DFT results

rhombohedral Pb2MgSnS4 (R-3m) / PBEsol / arithmetic mean of the Voigt and Reuss shear moduli 32.13 GPa / modulus of elasticity (Hill average) 82.50 GPa / C11 98.31 GPa / C12 39.57 GPa / C13 49.57 GPa / C33 99.63 GPa